DFT results

At the HISS + transition-state theory with r²SCAN prefactors level, O-vacancy defect in a-In-Ga-Zn-O of metal composition In:Ga:Zn = 1:1:2 (atomic) (number of atoms: 162, sample index: 2) (remark: a learned potential made the glass; not checked against measurements; the highest saddle's energy is only estimated) shows an effective activation energy of defect diffusion, charge state +2, 100 to 400 °C of 1.42 eV and a log10 of the diffusion prefactor in cm²/s (charge +2, 100 to 400 °C) of -1.3. According to r2SCAN, substitutional N on the O site in amorphous In-Zn-O (In:Zn = 1:3) (charge 0, with N bonded to Zn at 1.95 Å, Zn at 1.97 Å, Zn at 1.99 Å, Zn at 2.04 Å) (remark: a learned potential made the glass) has a Bader charge q_Bader of that N of -1.24 e. According to PBEsol on r²SCAN+rVV10 geometries, a free-standing (101) film of 2 cation layers cut from tetragonal (P42/nmc) Hf0.5Zr0.5O2 (indexed on a 3.6 × 3.6 × 5.2 Å cell, Hf and Zr in alternate planes, with 4 × (O replaced by 2 F) on each face per 45 Å² cell) (remark: not checked against measurements) has an E_rel of the parent crystal (reference: bulk monoclinic P21/c) of 106.6 meV per cation. At the r²SCAN-D4/SMD//B3LYP-D4 level, the aqueous cleavage of the Si-Si bond of Si(OSiH3)(SiH3)(OH)-SiH3 (a cluster model of silicon with oxygen) by F⁻ (3 additional explicit waters, etchant concentration 1 mol/L, associative mechanism, alternative to the lowest-energy path located) (remark: this method missed its lab check) shows an effective activation Gibbs energy at 25 °C (maximum rise above the lowest preceding minimum, reactants included) of 46.1 kJ/mol. At the HSE06 level, oxygen vacancy with incorporated fluorine near the interface between amorphous SiO2 and the amorphous InGaZnO4 beneath it (d_int = 6.4 Å (in a-InGaZnO4, from interface #1)) (remark: one site in one model; a nearby site is lower; a lower state of another sort isn't counted; a lower structure may be missing; not checked against measurements) shows a passivation energy with respect to molecular F2 for EF at midgap of amorphous InGaZnO4 (exothermic < 0) of -3.34 eV and a reaction energy of passivation by HF with release of 1/2 H2, Fermi level at midgap of amorphous InGaZnO4 (negative = exothermic) of -0.44 eV. According to PBE0-D3(BJ)/SMD//B3LYP-D4, the hydrolysis of the Ge–H bond of Ge(OH)3-H in water (neat H₂O, 3 added explicit H₂O, direct route other than the lowest-lying one located, no intermediate adduct) (remark: this method missed its lab check; ωB97M-V's barriers for Ge and SiGe are far above those from measured etch rates) has an effective activation Gibbs energy at 25 °C (maximum rise above the lowest preceding minimum, reactants included) of 136.1 kJ/mol. According to r²SCAN+rVV10, F adsorbed on clean Cu(110), coverage 22.3 nm⁻² (0.72 nm^2 surface supercell) (remark: a rebuilt layer, which a real surface needn't reach; from a provisional projection) has an arithmetic mean of the F-Cu ICOHP over added F atoms bonded to 3 Cu of -1.11 eV and a mean BO(F–Cu) by ICOBI, added F bonded to 3 Cu of 0.12. At the HSE06-D3(BJ) on r²SCAN+rVV10 geometries level, bilayer SnSe2 in the antiparallel AbC CbA configuration (biaxial strain of -2%, stacking sequence read from the bottom up, capital letters denote anions) (remark: not checked against measurements; sensitive to the layer spacing, which this method didn't relax) shows an E − E(AbC AcB) of 131.27 meV per unit cell.